[r2SCAN+rVV10] hexagonal Ta₃AlC₂(0001) grown on monoclinic Ni₃Sn₄(100): W_sep = 3.41 J/m2, Φ(film) − Φ(substrate) = 0.54 eV
[r2SCAN+rVV10] fluorite CaF₂(111) grown on hexagonal ZnS(0001)A [4H polytype]: W_sep = 0.68 J/m2, minimum interfacial distance = 2.15 Å
[r2SCAN+rVV10] R32 Ni3S2(10-11) on Cm B4C(010) (remark: this method failed a lab check: work of separation): W_sep = 2.76 J/m2
[r2SCAN+rVV10] cubic Cu₃NbSe₄(110) grown on cubic CdS(110): W_sep = 0.62 J/m2, interfacial dipole energy = 1.52 eV
[r2SCAN+rVV10] tetragonal NbAs(001) grown on tetragonal MgF₂(100) (remark: this method failed a lab check: work of separation): W_sep = 0.22 J/m2
[r2SCAN+rVV10] orthorhombic Sr₂In₂O₅(100) grown on tetragonal CdSiAs₂(101): W_sep = 1.02 J/m2, interfacial dipole energy = -1.13 eV
[r2SCAN+rVV10] tetragonal TaP(001) grown on cubic ScN(100) (remark: this method failed a lab check: work of separation): W_sep = 2.95 J/m2
[r2SCAN+rVV10] chalcopyrite MgGeAs₂(001) grown on tetragonal MgSiAs₂(001), lattice match 2: W_sep = 1.98 J/m2, dipole at the interface = -0.08 eV
[r2SCAN+rVV10] 2H-AgAlO₂(10-10) grown on cubic ZnGa₂O₄(100): W_sep = 0.73 J/m2
[r2SCAN+rVV10] cubic BAs(110) grown on trigonal GeO₂(10-11): W_sep = 1.08 J/m2, interfacial dipole energy = -0.13 eV
[r2SCAN+rVV10] cubic GeTe(100) grown on SiO₂(001) (I-42d): W_sep = 0.17 J/m2, minimum interfacial distance = 2.76 Å, interfacial dipole energy = 0.19 eV
[r2SCAN+rVV10] cubic SrTl(110) grown on tetragonal NbP(001) (remark: the work of separation and contact potential missed their lab checks): W_sep = 1.42 J/m2, Φ(film) − Φ(substrate) = -1.47 eV